Calculated properties

[HSEsol] chalcopyrite BeSiAs₂: magnetic moment = 0.00 μB per atom
[Boltzmann equation in r2SCAN+rVV10] Ba2Ag2HfSe5 (C2/m): r2SCAN BTE mode-averaged phonon linewidth normalized by frequency at 300 K = 9.42 %
[r2SCAN+rVV10] (010)-oriented SnTe₅ surface (P2/m, #10): electron work function = 4.57 eV
[strained cells' levels (r2SCAN, without spin-orbit coupling)] BaSiN2 (Cmce): deformation potential constant for holes = 3.1 eV
[Meep, on r2SCAN] Sc₃In (Pm3̄m, #221): wire-grid polarizer extinction ratio at 365 nm = 21.9 dB, pass-axis transmittance of the wire grid at 365 nm = 65 %
[r2SCANh] BaW2O6 (Cmcm): maximum on-site magnetic moment = 0.22 μB, saturation magnetization = 0.09 T
[r²SCAN] NaMn2Ge2 (I4/mmm): maximum on-site magnetic moment = 3.75 μB, saturation magnetization = 0.00 T, abs(P(E_F)) = 0.00 %, ferromagnetic stabilization energy relative to the lowest competing magnetic order = -165 meV per magnetic atom
[G₀W₀@r2SCAN (with r2SCAN's spin-orbit coupling added)] TlWSbO₆ (Ima2, #46): theoretical spin-orbit-corrected G0W0 minimum direct gap = 4.96 eV, theoretical difference between the direct and fundamental band gaps (G0W0+SOC) = 0.16 eV
[HSEsol, of the electrons alone, at long wavelengths] Cu3TaTe3S (R3m): optical anisotropy Δn = 0.124, n = 2.683
[r²SCAN] AuPb (P63/mmc), (21-31) surface: electron work function = 4.00 eV
[r2SCAN+U] CaCr3(P2O7)2 (P21/c): maximum on-site magnetic moment = 3.19 μB, saturation magnetization = 0.00 T, ferromagnetic stabilization energy relative to the lowest competing magnetic order = -9 meV per magnetic atom
[Meep, on r2SCAN with the gap of HSE06] Ag₂Ta₄O₁₁ (R3̄c, #167): wire-grid polarizer extinction ratio at 365 nm = 0.2 dB, pass-axis transmittance of the wire grid at 365 nm = 96 %
[r²SCAN] (011)-oriented weberite-type Y₃TaO₇ surface (C222₁, #20): surface energy per unit area = 0.94 J/m²
[r2SCAN with independent particles and HSE06's gap, at 589 nm] K2CuNbSe4 (Fddd), gap: HSE06, wavelength: 589, thickness: 500: refractive index at 589 nm (for photon energies below the direct gap) = 2.55, birefringence at 589 nm (if below the direct band gap) = 0.299
[Boltzmann equation in the hybrid HSE06] MnCrF5 (C2/c): relative coherence contribution to the lattice thermal conductivity at 300 K (BTE, HSE06) = 28.51 %, mean frequency-normalised phonon linewidth at 300 K from HSE06 Boltzmann transport = 6.78 %
[linear response in r2SCAN] Ti₃InO (Cmcm, #63): EPC constant λ = 0.33
[isotropic Eliashberg theory in r2SCAN] Nb₄GaGeC₂ (P6̄m2, #187): r2SCAN superconducting transition temperature from isotropic Eliashberg theory including any spin-orbit correction = 0.5 K
[r²SCAN] Ba5Nb4O15 (P-3m1): largest eigenvalue of κ_lat (r2SCAN, phonon BTE, T = 300 K) = 2.92 W m⁻¹ K⁻¹
[rev-vdW-DF2] Cs2Rb2O (Pbam): heat of formation = -0.66 eV per atom
[r²SCAN] MnCo₂Al₄ (R3̄m, #166): density = 5.03 g/cc, signed distance to the hull of all other phases (positive above) = 21 meV/atom, cohesion energy = 4.28 eV per atom, density of states at the Fermi energy = 0.33 per eV per atom
[r2SCAN+rVV10] ordered ZnTe₀.₅Se₀.₅ (R3m, #160): shear modulus = 27 GPa, Young modulus = 70 GPa
[r²SCAN] PdAl₂ (Fm3̄m, #225): cell volume per atom = 17.1 Å3/atom
[HSE] Lu3Au3Sb4 (I-43d): cell volume per atom = 23.5 Å3/atom
[optB86b-vdW] NOBr (P21/c): cell volume per atom = 20.2 Å3/atom